Simulation summary

Sn$_{4}$Co$_{2}$La$_{3}$ [C2/m] by r2SCAN meta-GGA -> elastic stiffness constant C$_{44}$ 36.1 GPa, elastic stiffness constant C$_{55}$ 26.5 GPa, elastic stiffness constant C$_{66}$ 56.4 GPa, elastic stiffness constant C$_{15}$ 9.6 GPa, elastic stiffness constant C$_{25}$ 6.4 GPa, elastic stiffness constant C$_{35}$ -9.3 GPa
Cu$_{2}$Ti [P6/mmm] by r2SCAN meta-GGA -> elastic stiffness constant C$_{11}$ 280 GPa, elastic stiffness constant C$_{12}$ 113 GPa, elastic stiffness constant C$_{13}$ 82.0 GPa, elastic stiffness constant C$_{33}$ 248 GPa, elastic stiffness constant C$_{44}$ 41.7 GPa
CuNiCa$_{2}$ [P2$_{1}$/m] by r2SCAN meta-GGA -> elastic stiffness constant C$_{46}$ 0.3 GPa
SiAs$_{2}$Te$_{4}$ [R$\bar{3}$m] by r2SCAN+rVV10 -> elastic stiffness constant C$_{11}$ 106 GPa, elastic stiffness constant C$_{12}$ 21.5 GPa, elastic stiffness constant C$_{13}$ 23.7 GPa, elastic stiffness constant C$_{33}$ 43.0 GPa, elastic stiffness constant C$_{44}$ 30.9 GPa, elastic stiffness constant C$_{14}$ 14.5 GPa
PdSc$_{2}$ [Fd$\bar{3}$m] by r2SCAN meta-GGA -> elastic stiffness constant C$_{11}$ 139 GPa, elastic stiffness constant C$_{12}$ 73.1 GPa, elastic stiffness constant C$_{44}$ 34.0 GPa
AlGa$_{12}$Zn$_{3}$ [P$\bar{1}$] by r2SCAN meta-GGA -> elastic stiffness constant C$_{45}$ 6.1 GPa, elastic stiffness constant C$_{46}$ 7.2 GPa, elastic stiffness constant C$_{56}$ -0.5 GPa
Si$_{2}$NCl$_{5}$ [P2$_{1}$/c] by r2SCAN+rVV10 -> elastic stiffness constant C$_{44}$ 4.2 GPa, elastic stiffness constant C$_{55}$ 4.5 GPa, elastic stiffness constant C$_{66}$ 4.8 GPa, elastic stiffness constant C$_{15}$ -2.0 GPa, elastic stiffness constant C$_{25}$ -0.6 GPa, elastic stiffness constant C$_{35}$ 4.4 GPa
Mg2CoN2 [C2/m] by r2SCAN meta-GGA -> elastic stiffness constant C$_{44}$ 39.3 GPa, elastic stiffness constant C$_{55}$ 67.3 GPa, elastic stiffness constant C$_{66}$ 72.0 GPa, elastic stiffness constant C$_{15}$ 31.4 GPa, elastic stiffness constant C$_{25}$ -9.8 GPa, elastic stiffness constant C$_{35}$ 36.5 GPa
Y3Mg3AgGa2 [P-62m] by r2SCAN meta-GGA -> elastic stiffness constant C$_{11}$ 111 GPa, elastic stiffness constant C$_{12}$ 32.9 GPa, elastic stiffness constant C$_{13}$ 48.3 GPa, elastic stiffness constant C$_{33}$ 100 GPa, elastic stiffness constant C$_{44}$ 60.5 GPa
Nb$_{4}$InTe$_{8}$ [Imm2] by r2SCAN+rVV10 (remark: elastically unstable) -> elastic stiffness constant C$_{11}$ 94.8 GPa, elastic stiffness constant C$_{12}$ 33.5 GPa, elastic stiffness constant C$_{13}$ 40.2 GPa, elastic stiffness constant C$_{22}$ 111 GPa, elastic stiffness constant C$_{23}$ 44.2 GPa, elastic stiffness constant C$_{33}$ 92.7 GPa
C$_{12}$H$_{14}$N$_{4}$NiO$_{6}$ [P$\bar{1}$] by r2SCAN+rVV10 -> elastic stiffness constant C$_{44}$ 11.0 GPa, elastic stiffness constant C$_{55}$ 20.9 GPa, elastic stiffness constant C$_{66}$ 11.6 GPa, elastic stiffness constant C$_{14}$ 10.0 GPa, elastic stiffness constant C$_{15}$ -16.7 GPa, elastic stiffness constant C$_{16}$ -13.4 GPa
wurtzite zinc telluride [P6$_{3}$mc] by r2SCAN+rVV10 -> elastic stiffness constant C$_{11}$ 87.4 GPa, elastic stiffness constant C$_{12}$ 38.7 GPa, elastic stiffness constant C$_{13}$ 27.6 GPa, elastic stiffness constant C$_{33}$ 105 GPa, elastic stiffness constant C$_{44}$ 20.2 GPa